First-principles data

We ran r2SCAN + spin-orbit coupling on electrons as charge carriers in monoclinic Ba2WO3F4 (Cc, monoclinic) and found that its Seebeck coefficient at room temperature and a carrier concentration of 1e+18 cm⁻³ is -714 uV/K, its Seebeck coefficient at room temperature and a carrier concentration of 1e+19 cm⁻³ is -516 uV/K, its Seebeck coefficient at room temperature and a carrier concentration of 1e+20 cm⁻³ is -317 uV/K and its Seebeck coefficient at room temperature and a carrier concentration of 1e+21 cm⁻³ is -111 uV/K.
When holes in monoclinic SrZrSi2O7 (P21/c, monoclinic) is calculated with HSE06 + spin-orbit coupling (remark: The holes are so heavy that they may hop rather than move in bands, which the calculation assumes), the Seebeck coefficient at room temperature and a carrier concentration of 1e+18 cm⁻³ is 678 uV/K, the Seebeck coefficient at room temperature and a carrier concentration of 1e+19 cm⁻³ is 479 uV/K, the Seebeck coefficient at room temperature and a carrier concentration of 1e+20 cm⁻³ is 282 uV/K and the Seebeck coefficient at room temperature and a carrier concentration of 1e+21 cm⁻³ is 91 uV/K.
We ran r2SCAN + spin-orbit coupling on holes in orthorhombic GaF3 (Cmcm, orthorhombic) (remark: The holes are so heavy that they may hop rather than move in bands, which the calculation assumes) and found that its Seebeck coefficient at room temperature and a carrier concentration of 1e+18 cm⁻³ is 766 uV/K, its Seebeck coefficient at room temperature and a carrier concentration of 1e+19 cm⁻³ is 568 uV/K, its Seebeck coefficient at room temperature and a carrier concentration of 1e+20 cm⁻³ is 370 uV/K and its Seebeck coefficient at room temperature and a carrier concentration of 1e+21 cm⁻³ is 177 uV/K.
When holes in galena (PbS) (Fm-3m, cubic) is calculated with HSE06 + spin-orbit coupling, the Seebeck coefficient at room temperature and a carrier concentration of 1e+18 cm⁻³ is 309 uV/K, the Seebeck coefficient at room temperature and a carrier concentration of 1e+19 cm⁻³ is 140 uV/K and the Seebeck coefficient at room temperature and a carrier concentration of 1e+20 cm⁻³ is 51 uV/K.
When electrons as charge carriers in orthorhombic Ca3Ga4O9 (Cmm2, orthorhombic) is calculated with HSE06 + spin-orbit coupling, the Seebeck coefficient at room temperature and a carrier concentration of 1e+18 cm⁻³ is -370 uV/K, the Seebeck coefficient at room temperature and a carrier concentration of 1e+19 cm⁻³ is -182 uV/K and the Seebeck coefficient at room temperature and a carrier concentration of 1e+20 cm⁻³ is -54 uV/K.
We ran r2SCAN + spin-orbit coupling on holes in Ba3ZrSn2O9 (P-3m1) and found that its Seebeck coefficient at room temperature and a carrier concentration of 1e+18 cm⁻³ is 738 uV/K, its Seebeck coefficient at room temperature and a carrier concentration of 1e+19 cm⁻³ is 540 uV/K, its Seebeck coefficient at room temperature and a carrier concentration of 1e+20 cm⁻³ is 343 uV/K and its Seebeck coefficient at room temperature and a carrier concentration of 1e+21 cm⁻³ is 156 uV/K.
We ran r2SCAN + spin-orbit coupling on holes in tetragonal Ba7SrTi8O24 (I4mm, tetragonal) and found that its Seebeck coefficient at room temperature and a carrier concentration of 1e+18 cm⁻³ is 639 uV/K, its Seebeck coefficient at room temperature and a carrier concentration of 1e+19 cm⁻³ is 441 uV/K, its Seebeck coefficient at room temperature and a carrier concentration of 1e+20 cm⁻³ is 247 uV/K and its Seebeck coefficient at room temperature and a carrier concentration of 1e+21 cm⁻³ is 78 uV/K.
We ran r2SCAN + spin-orbit coupling on electrons in BaZrF6 (Cmme) (remark: The electrons are so heavy that they may hop rather than move in bands, which the calculation assumes) and found that its Seebeck coefficient at room temperature and a carrier concentration of 1e+18 cm⁻³ is -765 uV/K, its Seebeck coefficient at room temperature and a carrier concentration of 1e+19 cm⁻³ is -567 uV/K, its Seebeck coefficient at room temperature and a carrier concentration of 1e+20 cm⁻³ is -368 uV/K and its Seebeck coefficient at room temperature and a carrier concentration of 1e+21 cm⁻³ is -170 uV/K.
When electrons as charge carriers in tetragonal NbTe4 (P4/mcc, tetragonal) is calculated with r2SCAN + spin-orbit coupling (remark: The undoped crystal's own electrons and holes change the coefficient by 10 μV/K or more up to 10²¹ per cm³ at 300 K, up to 10²¹ at 600 K and up to 10²¹ at 900 K, and the second set's often at heavier doping and lower temperature too. Those values hang on the overlap, and on giving electrons and holes the same relaxation time. r2SCAN can close a real gap. HSE06 gives these bands no gap), the Seebeck coefficient at room temperature and a carrier concentration of 1e+18 cm⁻³ is -9 uV/K, the Seebeck coefficient at room temperature and a carrier concentration of 1e+19 cm⁻³ is -9 uV/K, the Seebeck coefficient at room temperature and a carrier concentration of 1e+20 cm⁻³ is -9 uV/K and the Seebeck coefficient at room temperature and a carrier concentration of 1e+21 cm⁻³ is -6 uV/K.
We ran r2SCAN + spin-orbit coupling on holes in Ge2S3 (Pnma) (remark: The undoped crystal's own electrons and holes change the coefficient by 10 μV/K or more up to 10¹⁹ per cm³ at 600 K and up to 10¹⁹ at 900 K, and the second set's often at heavier doping and lower temperature too. Those values, of which some even have their sign reversed, hang on the gap, and on giving electrons and holes the same relaxation time. r2SCAN usually makes a gap too narrow. HSE06 gives these bands a gap of 0.99 eV) and found that its Seebeck coefficient at room temperature and a carrier concentration of 1e+18 cm⁻³ is 511 uV/K, its Seebeck coefficient at room temperature and a carrier concentration of 1e+19 cm⁻³ is 315 uV/K, its Seebeck coefficient at room temperature and a carrier concentration of 1e+20 cm⁻³ is 136 uV/K and its Seebeck coefficient at room temperature and a carrier concentration of 1e+21 cm⁻³ is 37 uV/K.
We ran r2SCAN + spin-orbit coupling on electrons in CsCl-type CsBr (Pm-3m) and found that its Seebeck coefficient at room temperature and a carrier concentration of 1e+18 cm⁻³ is -510 uV/K, its Seebeck coefficient at room temperature and a carrier concentration of 1e+19 cm⁻³ is -314 uV/K, its Seebeck coefficient at room temperature and a carrier concentration of 1e+20 cm⁻³ is -136 uV/K and its Seebeck coefficient at room temperature and a carrier concentration of 1e+21 cm⁻³ is -35 uV/K.
When holes in tetragonal Sr4Hf3O10 (I4/mmm, tetragonal) is calculated with HSE06 + spin-orbit coupling, the Seebeck coefficient at room temperature and a carrier concentration of 1e+18 cm⁻³ is 626 uV/K, the Seebeck coefficient at room temperature and a carrier concentration of 1e+19 cm⁻³ is 430 uV/K, the Seebeck coefficient at room temperature and a carrier concentration of 1e+20 cm⁻³ is 246 uV/K and the Seebeck coefficient at room temperature and a carrier concentration of 1e+21 cm⁻³ is 127 uV/K.
When holes in NbRhSn half-Heusler is calculated with HSE06 + spin-orbit coupling, the Seebeck coefficient at room temperature and a carrier concentration of 1e+18 cm⁻³ is 560 uV/K, the Seebeck coefficient at room temperature and a carrier concentration of 1e+19 cm⁻³ is 365 uV/K, the Seebeck coefficient at room temperature and a carrier concentration of 1e+20 cm⁻³ is 197 uV/K and the Seebeck coefficient at room temperature and a carrier concentration of 1e+21 cm⁻³ is 115 uV/K.
When holes in Cs3OCl (Pnma) is calculated with HSE06 + spin-orbit coupling (remark: The holes are so heavy that they may hop rather than move in bands, which the calculation assumes), the Seebeck coefficient at room temperature and a carrier concentration of 1e+18 cm⁻³ is 773 uV/K, the Seebeck coefficient at room temperature and a carrier concentration of 1e+19 cm⁻³ is 574 uV/K, the Seebeck coefficient at room temperature and a carrier concentration of 1e+20 cm⁻³ is 375 uV/K and the Seebeck coefficient at room temperature and a carrier concentration of 1e+21 cm⁻³ is 173 uV/K.
We ran r2SCAN + spin-orbit coupling on holes in rhombohedral GeP3 (R-3m, rhombohedral) (remark: The undoped crystal's own electrons and holes change the coefficient by 10 μV/K or more up to 10²¹ per cm³ at 300 K, up to 10²¹ at 600 K and up to 10²¹ at 900 K, and the second set's often at heavier doping and lower temperature too. Those values hang on the overlap, and on giving electrons and holes the same relaxation time. r2SCAN can close a real gap. HSE06 gives these bands no gap) and found that its Seebeck coefficient at room temperature and a carrier concentration of 1e+18 cm⁻³ is 3 uV/K, its Seebeck coefficient at room temperature and a carrier concentration of 1e+19 cm⁻³ is 3 uV/K, its Seebeck coefficient at room temperature and a carrier concentration of 1e+20 cm⁻³ is 3 uV/K and its Seebeck coefficient at room temperature and a carrier concentration of 1e+21 cm⁻³ is 2 uV/K.
When holes in tetragonal Hf2FePdSb2 (I-42d, tetragonal) is calculated with r2SCAN + spin-orbit coupling (remark: The undoped crystal's own electrons and holes change the coefficient by 10 μV/K or more up to 10¹⁹ per cm³ at 900 K, and the second set's often at heavier doping and lower temperature too. Those values hang on the gap, and on giving electrons and holes the same relaxation time. HSE06 gives these bands a gap of 1.20 eV), the Seebeck coefficient at room temperature and a carrier concentration of 1e+18 cm⁻³ is 709 uV/K, the Seebeck coefficient at room temperature and a carrier concentration of 1e+19 cm⁻³ is 511 uV/K, the Seebeck coefficient at room temperature and a carrier concentration of 1e+20 cm⁻³ is 314 uV/K and the Seebeck coefficient at room temperature and a carrier concentration of 1e+21 cm⁻³ is 136 uV/K.
We ran HSE06 + spin-orbit coupling on holes in orthorhombic BaAgAuSe2 (Cmme, orthorhombic) and found that its Seebeck coefficient at room temperature and a carrier concentration of 1e+18 cm⁻³ is 381 uV/K, its Seebeck coefficient at room temperature and a carrier concentration of 1e+19 cm⁻³ is 192 uV/K and its Seebeck coefficient at room temperature and a carrier concentration of 1e+20 cm⁻³ is 58 uV/K.
We ran HSE06 + spin-orbit coupling on electrons in ZnC8O4F4·4H2O (P-1) (remark: The electrons are so heavy that they may hop rather than move in bands, which the calculation assumes) and found that its Seebeck coefficient at room temperature and a carrier concentration of 1e+18 cm⁻³ is -680 uV/K, its Seebeck coefficient at room temperature and a carrier concentration of 1e+19 cm⁻³ is -482 uV/K, its Seebeck coefficient at room temperature and a carrier concentration of 1e+20 cm⁻³ is -285 uV/K and its Seebeck coefficient at room temperature and a carrier concentration of 1e+21 cm⁻³ is -98 uV/K.
When holes in orthorhombic InPO4 (Pnma, orthorhombic) is calculated with r2SCAN + spin-orbit coupling, the Seebeck coefficient at room temperature and a carrier concentration of 1e+18 cm⁻³ is 719 uV/K, the Seebeck coefficient at room temperature and a carrier concentration of 1e+19 cm⁻³ is 521 uV/K, the Seebeck coefficient at room temperature and a carrier concentration of 1e+20 cm⁻³ is 324 uV/K and the Seebeck coefficient at room temperature and a carrier concentration of 1e+21 cm⁻³ is 139 uV/K.
We ran HSE06 + spin-orbit coupling on holes in wurtzite-derived Mg2SbN3 and found that its Seebeck coefficient at room temperature and a carrier concentration of 1e+18 cm⁻³ is 548 uV/K, its Seebeck coefficient at room temperature and a carrier concentration of 1e+19 cm⁻³ is 351 uV/K, its Seebeck coefficient at room temperature and a carrier concentration of 1e+20 cm⁻³ is 167 uV/K and its Seebeck coefficient at room temperature and a carrier concentration of 1e+21 cm⁻³ is 60 uV/K.
When electrons as charge carriers in monoclinic AgB4O6F (C2, monoclinic) is calculated with HSE06 + spin-orbit coupling, the Seebeck coefficient at room temperature and a carrier concentration of 1e+18 cm⁻³ is -444 uV/K, the Seebeck coefficient at room temperature and a carrier concentration of 1e+19 cm⁻³ is -251 uV/K, the Seebeck coefficient at room temperature and a carrier concentration of 1e+20 cm⁻³ is -91 uV/K and the Seebeck coefficient at room temperature and a carrier concentration of 1e+21 cm⁻³ is -21 uV/K.
When holes in tetragonal AgHg2GaS4 (I-42m, tetragonal) is calculated with HSE06 + spin-orbit coupling, the Seebeck coefficient at room temperature and a carrier concentration of 1e+18 cm⁻³ is 592 uV/K, the Seebeck coefficient at room temperature and a carrier concentration of 1e+19 cm⁻³ is 395 uV/K, the Seebeck coefficient at room temperature and a carrier concentration of 1e+20 cm⁻³ is 211 uV/K and the Seebeck coefficient at room temperature and a carrier concentration of 1e+21 cm⁻³ is 82 uV/K.
We ran HSE06 + spin-orbit coupling on electrons as charge carriers in orthorhombic BaLaCuSe2S (Cmcm, orthorhombic) and found that its Seebeck coefficient at room temperature and a carrier concentration of 1e+18 cm⁻³ is -416 uV/K, its Seebeck coefficient at room temperature and a carrier concentration of 1e+19 cm⁻³ is -224 uV/K and its Seebeck coefficient at room temperature and a carrier concentration of 1e+20 cm⁻³ is -73 uV/K.
We ran r2SCAN + spin-orbit coupling on electrons in Pb2Bi2Se5 (P-3m1) (remark: The undoped crystal's own electrons and holes change the coefficient by 10 μV/K or more up to 10¹⁹ per cm³ at 600 K and up to 10¹⁹ at 900 K, and the second set's often at heavier doping and lower temperature too. Those values, of which some even have their sign reversed, hang on the gap, and on giving electrons and holes the same relaxation time. r2SCAN usually makes a gap too narrow. HSE06 gives these bands a gap of 0.30 eV) and found that its Seebeck coefficient at room temperature and a carrier concentration of 1e+18 cm⁻³ is -257 uV/K, its Seebeck coefficient at room temperature and a carrier concentration of 1e+19 cm⁻³ is -112 uV/K and its Seebeck coefficient at room temperature and a carrier concentration of 1e+20 cm⁻³ is -42 uV/K.
When electrons as charge carriers in rhombohedral RbNdTe2 (R-3m, rhombohedral) is calculated with HSE06 hybrid DFT, the Seebeck coefficient at room temperature and a carrier concentration of 1e+18 cm⁻³ is -524 uV/K, the Seebeck coefficient at room temperature and a carrier concentration of 1e+19 cm⁻³ is -328 uV/K, the Seebeck coefficient at room temperature and a carrier concentration of 1e+20 cm⁻³ is -147 uV/K and the Seebeck coefficient at room temperature and a carrier concentration of 1e+21 cm⁻³ is -42 uV/K.
We ran r2SCAN + spin-orbit coupling on holes in CuPSe4 (C2/c) (remark: The undoped crystal's own electrons and holes change the coefficient by 10 μV/K or more up to 10¹⁸ per cm³ at 600 K and up to 10²⁰ at 900 K, and the second set's often at heavier doping and lower temperature too. Those values, of which some even have their sign reversed, hang on the gap, and on giving electrons and holes the same relaxation time. r2SCAN usually makes a gap too narrow. HSE06 gives these bands a gap of 1.24 eV) and found that its Seebeck coefficient at room temperature and a carrier concentration of 1e+18 cm⁻³ is 668 uV/K, its Seebeck coefficient at room temperature and a carrier concentration of 1e+19 cm⁻³ is 470 uV/K, its Seebeck coefficient at room temperature and a carrier concentration of 1e+20 cm⁻³ is 278 uV/K and its Seebeck coefficient at room temperature and a carrier concentration of 1e+21 cm⁻³ is 108 uV/K.
We ran HSE06 hybrid DFT on electrons as charge carriers in tetragonal TbRhSi3 (I4mm, tetragonal) and found that its Seebeck coefficient at room temperature and a carrier concentration of 1e+18 cm⁻³ is 2 uV/K, its Seebeck coefficient at room temperature and a carrier concentration of 1e+19 cm⁻³ is 2 uV/K, its Seebeck coefficient at room temperature and a carrier concentration of 1e+20 cm⁻³ is 2 uV/K and its Seebeck coefficient at room temperature and a carrier concentration of 1e+21 cm⁻³ is 3 uV/K.
When holes in alpha-Nb2C (Pnma, orthorhombic) is calculated with r2SCAN + spin-orbit coupling (remark: The undoped crystal's own electrons and holes change the coefficient by 10 μV/K or more up to 10²¹ per cm³ at 300 K, up to 10²¹ at 600 K and up to 10²¹ at 900 K, and the second set's often at heavier doping and lower temperature too. Those values, of which some even have their sign reversed, hang on the overlap, and on giving electrons and holes the same relaxation time. r2SCAN can close a real gap), the Seebeck coefficient at room temperature and a carrier concentration of 1e+18 cm⁻³ is -29 uV/K, the Seebeck coefficient at room temperature and a carrier concentration of 1e+19 cm⁻³ is -29 uV/K, the Seebeck coefficient at room temperature and a carrier concentration of 1e+20 cm⁻³ is -28 uV/K and the Seebeck coefficient at room temperature and a carrier concentration of 1e+21 cm⁻³ is -23 uV/K.
When electrons as charge carriers in monoclinic BaTi2O5 (C2/m, monoclinic) is calculated with HSE06 + spin-orbit coupling, the Seebeck coefficient at room temperature and a carrier concentration of 1e+18 cm⁻³ is -492 uV/K, the Seebeck coefficient at room temperature and a carrier concentration of 1e+19 cm⁻³ is -296 uV/K, the Seebeck coefficient at room temperature and a carrier concentration of 1e+20 cm⁻³ is -125 uV/K and the Seebeck coefficient at room temperature and a carrier concentration of 1e+21 cm⁻³ is -32 uV/K.
We ran HSE06 + spin-orbit coupling on electrons in K2AgAs (Cmcm) and found that its Seebeck coefficient at room temperature and a carrier concentration of 1e+18 cm⁻³ is -410 uV/K, its Seebeck coefficient at room temperature and a carrier concentration of 1e+19 cm⁻³ is -218 uV/K, its Seebeck coefficient at room temperature and a carrier concentration of 1e+20 cm⁻³ is -79 uV/K and its Seebeck coefficient at room temperature and a carrier concentration of 1e+21 cm⁻³ is -32 uV/K.
We ran r2SCAN + spin-orbit coupling on holes in tetragonal Pt5InP (P4/mmm, tetragonal) (remark: The undoped crystal's own electrons and holes change the coefficient by 10 μV/K or more up to 10²⁰ per cm³ at 300 K, up to 10²¹ at 600 K and up to 10²¹ at 900 K, and the second set's often at heavier doping and lower temperature too. Those values, of which some even have their sign reversed, hang on the overlap, and on giving electrons and holes the same relaxation time. r2SCAN can close a real gap. HSE06 gives these bands no gap) and found that its Seebeck coefficient at room temperature and a carrier concentration of 1e+18 cm⁻³ is 0 uV/K, its Seebeck coefficient at room temperature and a carrier concentration of 1e+19 cm⁻³ is 0 uV/K, its Seebeck coefficient at room temperature and a carrier concentration of 1e+20 cm⁻³ is 0 uV/K and its Seebeck coefficient at room temperature and a carrier concentration of 1e+21 cm⁻³ is 3 uV/K.
When electrons as charge carriers in trigonal Cs2TeO3 (P321, trigonal) is calculated with r2SCAN + spin-orbit coupling, the Seebeck coefficient at room temperature and a carrier concentration of 1e+18 cm⁻³ is -614 uV/K, the Seebeck coefficient at room temperature and a carrier concentration of 1e+19 cm⁻³ is -417 uV/K, the Seebeck coefficient at room temperature and a carrier concentration of 1e+20 cm⁻³ is -229 uV/K and the Seebeck coefficient at room temperature and a carrier concentration of 1e+21 cm⁻³ is -89 uV/K.